Calculated properties

r²SCAN gives an O atom (bonded to 2 Ga and 1 Zn; to 2 Ga and 2 Zn without the defect; 2.67 Å from the defect) at an O vacancy holding two H (charge 0; as two H on metals; the missing O was bonded to 2 Ga and 1 Zn; nearest metals Ga at 1.7 Å, Zn at 2.6 Å, Ga at 2.6 Å, Ga at 3.1 Å and Ga at 3.1 Å) in amorphous indium gallium zinc oxide with an atomic ratio of In:Ga:Zn = 1:2:1 (remark: not checked against measurements; a learned potential made the glass; includes a lasting rearrangement of the glass; with the core hole its sign may differ) an initial-state O 1s binding energy relative to the average for oxygen in the defect-free film of -0.35 eV and an initial-state O 1s core-level binding energy shift relative to the same atom in the defect-free structure of -0.51 eV.
r²SCAN gives an O atom (bonded to 3 In; 2.88 Å from the defect) at interstitial H (charge -1; as H on metal; nearest metals In at 1.9 Å, In at 2.1 Å, Ga at 2.3 Å, Ga at 2.6 Å and In at 2.8 Å) in amorphous indium gallium zinc oxide with an atomic ratio of In:Ga:Zn = 10:1:1 (remark: not checked against measurements; a learned potential made the glass; usually not the lowest form at this charge; without the cell's charged background, about 0.2 eV higher per unit of positive charge; with the core hole its sign may differ) an initial-state O 1s binding energy relative to the average for oxygen in the defect-free film of -0.35 eV and an initial-state O 1s core-level binding energy shift relative to the same atom in the defect-free structure of 0.05 eV.
r²SCAN gives an O atom (bonded to 2 In and 2 Zn; 2.91 Å from the defect) at an O vacancy (charge 0; the missing O was bonded to 2 In and 2 Zn; nearest metals Zn at 1.7 Å, In at 1.8 Å, In at 2.1 Å, Zn at 2.3 Å and Zn at 3.0 Å) in amorphous In-Zn oxide (In:Zn = 1:1) (remark: not checked against measurements; a learned potential made the glass; with the core hole its sign may differ) an initial-state O 1s binding energy relative to the average for oxygen in the defect-free film of -0.26 eV and an initial-state O 1s core-level binding energy shift relative to the same atom in the defect-free structure of 0.03 eV.
r²SCAN predicts that an O atom (bonded to 3 Ga; 3.39 Å from the defect) at an O vacancy (charge 0; the missing O was bonded to 3 Ga; nearest metals Ga at 1.6 Å, Ga at 1.6 Å, Ga at 2.7 Å, Ga at 3.1 Å and Ga at 3.6 Å) in amorphous Ga2O3 (a-Ga2O3) (remark: not checked against measurements; a learned potential made the glass; with the core hole its sign may differ) has an initial-state O 1s binding energy relative to the average for oxygen in the defect-free film of 0.63 eV and an initial-state O 1s core-level binding energy shift relative to the same atom in the defect-free structure of -0.41 eV.
r²SCAN predicts that an O atom (bonded to 3 In and 1 Ga; 3.91 Å from the defect) at an O vacancy (charge 0; the missing O was bonded to 2 In and 1 Ga; nearest metals Ga at 1.7 Å, In at 1.9 Å, In at 2.4 Å, In at 3.0 Å and Ga at 3.1 Å) in indium gallium oxide (amorphous, 2 In per 1 Ga) (remark: not checked against measurements; a learned potential made the glass; with the core hole its sign may differ) has an initial-state O 1s binding energy relative to the average for oxygen in the defect-free film of 0.07 eV and an initial-state O 1s core-level binding energy shift relative to the same atom in the defect-free structure of 0.10 eV.
r²SCAN predicts that an O atom (bonded to 3 Zn; 3.32 Å from the defect) at interstitial H (charge +1; as a hydroxyl; nearest metals Zn at 2.4 Å, Zn at 2.5 Å, Zn at 2.7 Å, In at 2.8 Å and Zn at 3.0 Å) in indium zinc oxide (amorphous, 1 In per 3 Zn) (remark: not checked against measurements; a learned potential made the glass; without the cell's charged background, about 0.2 eV higher per unit of positive charge; with the core hole its sign may differ) has an initial-state O 1s binding energy relative to the average for oxygen in the defect-free film of -0.39 eV and an initial-state O 1s core-level binding energy shift relative to the same atom in the defect-free structure of 0.07 eV.
r²SCAN gives an O atom (neighbours Zn at 1.96 Å (which has 4 O), Zn at 1.98 Å (4 O), In at 2.14 Å (5 O), In at 2.46 Å (5 O); 3.73 Å from the defect) at an O vacancy (charge +2; the missing O was bonded to 5 Zn; nearest metals Zn at 2.0 Å, Zn at 2.1 Å, Zn at 2.1 Å, Zn at 2.5 Å and Zn at 2.5 Å) in amorphous In-Zn oxide (In:Zn = 1:2) (remark: not checked against measurements; a learned potential made the glass; includes a lasting rearrangement of the glass; without the cell's charged background, about 0.2 eV higher per unit of positive charge; with the core hole its sign may differ) an initial-state O 1s binding energy relative to the average for oxygen in the defect-free film of 0.01 eV and an initial-state O 1s core-level binding energy shift relative to the same atom in the defect-free structure of 0.53 eV.
r²SCAN gives an O atom (bonded to 2 In and 2 Zn; 3.07 Å from the defect) at an O vacancy with one H 2.5 Å away (charge -1; as H on metal; the missing O was bonded to 2 In and 2 Zn; the metals nearest to the vacant site are In at 1.6 Å, In at 1.9 Å, In at 2.5 Å, Zn at 2.5 Å and Zn at 2.8 Å) in amorphous In-Ga-Zn oxide (In:Ga:Zn = 5:1:6) (remark: not checked against measurements; a learned potential made the glass; it may ionize in a larger cell; metals trap two of the electrons, and in HSE06 such forms are almost never as stable as charge +1; includes a lasting rearrangement of the glass; without the cell's charged background, about 0.2 eV higher per unit of positive charge; with the core hole its sign may differ) an initial-state O 1s binding energy relative to the average for oxygen in the defect-free film of 0.18 eV and an initial-state O 1s core-level binding energy shift relative to the same atom in the defect-free structure of 0.11 eV.
r²SCAN predicts that an O atom (bonded to 3 In and 1 Zn; 3.20 Å from the defect) at an O vacancy (charge 0; the missing O was bonded to 2 In and 2 Zn; nearest metals Zn at 1.5 Å, In at 1.9 Å, In at 2.0 Å, Zn at 2.9 Å and Zn at 3.5 Å) in amorphous indium gallium zinc oxide with an atomic ratio of In:Ga:Zn = 5:1:3 (remark: not checked against measurements; a learned potential made the glass; the structure isn't a minimum in HSE06; with the core hole its sign may differ) has an initial-state O 1s binding energy relative to the average for oxygen in the defect-free film of 0.05 eV and an initial-state O 1s core-level binding energy shift relative to the same atom in the defect-free structure of -0.05 eV.
r²SCAN predicts that an O atom (bonded to 2 Ga and 1 Zn; 3.24 Å from the defect) at an O vacancy with two H 3.4 and 5.8 Å away (charge +2; as one H on metal and a hydroxyl; the missing O was bonded to 2 Ga and 1 Zn; the metals nearest to the vacant site are Ga at 1.7 Å, Ga at 2.0 Å, Zn at 2.2 Å, Ga at 3.3 Å and Zn at 3.4 Å) in amorphous Ga-Zn oxide (Ga:Zn = 2:1) (remark: not checked against measurements; a learned potential made the glass; includes a lasting rearrangement of the glass; without the cell's charged background, about 0.2 eV higher per unit of positive charge; with the core hole its sign may differ) has an initial-state O 1s binding energy relative to the average for oxygen in the defect-free film of 0.18 eV and an initial-state O 1s core-level binding energy shift relative to the same atom in the defect-free structure of 0.07 eV.
r²SCAN predicts that an O atom (bonded to 2 Ga and 2 Zn; 3.90 Å from the defect) at an O vacancy (charge 0; the missing O was bonded to 3 Ga; nearest metals Ga at 1.3 Å, Ga at 1.4 Å, Ga at 3.0 Å, Ga at 3.2 Å and Ga at 3.5 Å) in gallium zinc oxide (amorphous, 5 Ga per 1 Zn) (remark: not checked against measurements; a learned potential made the glass; includes a lasting rearrangement of the glass; with the core hole its sign may differ) has an initial-state O 1s binding energy relative to the average for oxygen in the defect-free film of -0.52 eV and an initial-state O 1s core-level binding energy shift relative to the same atom in the defect-free structure of -0.06 eV.
r²SCAN gives an O atom (bonded to 2 In and 1 Ga; 3.50 Å from the defect) at an O vacancy holding one H (charge -1; as H on metal; the missing O was bonded to 2 In and 1 Ga; nearest metals In at 1.6 Å, Ga at 1.8 Å, In at 2.5 Å, Ga at 3.1 Å and Ga at 3.3 Å) in indium gallium oxide (amorphous, 1 In per 2 Ga) (remark: not checked against measurements; a learned potential made the glass; metals trap two of the electrons, and in HSE06 such forms are almost never as stable as charge +1; without the cell's charged background, about 0.2 eV higher per unit of positive charge; with the core hole its sign may differ) an initial-state O 1s binding energy relative to the average for oxygen in the defect-free film of -0.09 eV and an initial-state O 1s core-level binding energy shift relative to the same atom in the defect-free structure of -0.01 eV.
r²SCAN gives an O atom (bonded to 2 In and 1 Ga; 3.24 Å from the defect) at an O vacancy (charge 0; the missing O was bonded to 4 In; nearest metals In at 1.8 Å, In at 2.1 Å, In at 2.4 Å, In at 2.6 Å and In at 3.8 Å) in amorphous indium gallium zinc oxide with an atomic ratio of In:Ga:Zn = 3:1:1 (remark: not checked against measurements; a learned potential made the glass; with the core hole its sign may differ) an initial-state O 1s binding energy relative to the average for oxygen in the defect-free film of -0.14 eV and an initial-state O 1s core-level binding energy shift relative to the same atom in the defect-free structure of -0.18 eV.
r²SCAN predicts that an O atom (bonded to 2 In and 2 Zn; 2.67 Å from the defect) at an O vacancy (charge +2; the missing O was bonded to 2 Ga and 1 Zn; nearest metals Zn at 2.2 Å, In at 2.5 Å, Ga at 2.7 Å, Ga at 3.0 Å and Zn at 3.2 Å) in amorphous In-Ga-Zn oxide (In:Ga:Zn = 2:3:1) (remark: not checked against measurements; a learned potential made the glass; without the cell's charged background, about 0.2 eV higher per unit of positive charge; with the core hole its sign may differ) has an initial-state O 1s binding energy relative to the average for oxygen in the defect-free film of 0.03 eV and an initial-state O 1s core-level binding energy shift relative to the same atom in the defect-free structure of 0.41 eV.
r²SCAN gives an O vacancy holding two H (charge +2) in amorphous indium gallium zinc oxide with an atomic ratio of In:Ga:Zn = 2:1:2 (remark: not checked against measurements; a learned potential made the glass; without the cell's charged background, about 0.2 eV higher per unit of positive charge; with the core hole its sign may differ; some sites aren't minima in HSE06; some sites include a lasting rearrangement of the glass) an initial-state O 1s BE shift (avg. over non-OH O within 4 Å of the defect vs. same atoms without it, avg. of 7 sites) of 0.12 eV, an initial-state O 1s ⟨EB(with defect) − EB(without defect)⟩ over the same non-OH O atoms within 4 Å of the defect (minimum of 7 sites) of 0.01 eV and an initial-state O 1s core-electron binding energy shift (ΔCEBE) from the same atoms in the defect-free host, averaged over non-hydroxyl O within 4 Å of the defect, maximum of 7 sites sampled of 0.21 eV.
r²SCAN gives an O atom (bonded to 1 In, 1 Ga and 1 Zn; 3.42 Å from the defect) at interstitial H (charge +1; as a hydroxyl; nearest metals Ga at 2.4 Å, In at 2.6 Å, Ga at 2.7 Å, Zn at 2.9 Å and Ga at 3.2 Å) in amorphous indium gallium zinc oxide with an atomic ratio of In:Ga:Zn = 1:3:2 (remark: not checked against measurements; a learned potential made the glass; without the cell's charged background, about 0.2 eV higher per unit of positive charge; with the core hole its sign may differ) an initial-state O 1s binding energy relative to the average for oxygen in the defect-free film of 0.05 eV and an initial-state O 1s core-level binding energy shift relative to the same atom in the defect-free structure of 0.07 eV.